ωB97X-D3(BJ) run on protonolysis reaction TiH3Cl(g) + H2(g) → TiH4(g) + HCl(g) finished: reaction entropy at 298 K and 1 bar = 8.8 J/(mol K), zero-point contribution to the reaction enthalpy = 1.0 kJ/mol